First-principles data

At the HSE06 level, substitutional Au paired with an interstitial Cr atom in c-silicon (charge 0, spin 3/2, about C3v symmetry, nucleus: Si with 4 Si at 2.32 to 2.35 Å, 4.83 Å from the atom with the most spin, mean of 3 alike) (remark: may be spin-contaminated; sensitive to the k-mesh; the isotropic part lacks core polarization) shows a Si-29 contact hyperfine constant of -6.51 MHz and an anisotropic ²⁹Si hyperfine constant b (A∥ = a + 2b) of 0.15 MHz.
At the DD-PBE0 on HSE06 geometries level, antisite C on the Si sublattice paired with vanadium at the Si position in 4H-silicon carbide (4H polytype, charge -1, spin 1, on the quasi-cubic site of Si and the quasi-cubic site of Si, about C1 symmetry, nucleus: Si with 4 C at 1.88 to 1.92 Å, 3.03 Å from the atom with the most spin) (remark: the isotropic part lacks core polarization) shows a Si-29 contact hyperfine constant of -16.4 MHz and an anisotropic ²⁹Si hyperfine constant b (A∥ = a + 2b) of -0.76 MHz.